Computed values

Within DFT-PBEsol, AlBN2 in P-4m2 (remark: doubtful: the cell and its end members may not have kept one structure) is found to have an energy of mixing from BN and AlN in the F-43m structure of 335.1 meV/atom.